At the HISS level, interstitial O at the interface between SiO2 and Si0.5Ge0.5(001) strained to the Si lattice (d = 3.7 Å into a-SiO2 (interface 2), coordination 1 O + 1 Si for charge 0 and 2 Si for charge -2) (remark: one site in one model; shallow levels aren't counted; its depth differs with its charge) shows a stable charge across the gap of Si0.5Ge0.5 of -2 e.